First-principles data

B3LYP-D4/C-PCM predicts that the third transition state in the aqueous cleavage of the Sc-O bond of Sc(OH)2(H2O)-OSi(OH)3 (a cluster model of a silicate of Sc) by H3PO4 (3 further explicit waters, etchant at 1 mol/L, a path on which the metal first binds the new group; at this point: Sc-O breaks) has a Sc-O distance (bond to the leaving group) of 3.172 Å and a magnitude of the imaginary frequency of 56 cm-1.
ωB97X-D3(BJ) gives the gas-phase protolysis Sc(Me-amd)Cp2 + HCOOH → Sc(HCOO)Cp2 + HMe-amd (HMe-amd: N,N'-dimethylacetamidine, Me-amd: N,N'-dimethylacetamidinate) a Sc-O distance (new bond in the first product) of 2.19 Å, a Sc-O Mayer bond order (new bond in the first product) of 1.07, a Hirshfeld charge on the Sc in the first product of 0.45 e, a H-N distance (new bond in the second product) of 1.00 Å and a H-N Mayer bond order (new bond in the second product) of 0.97.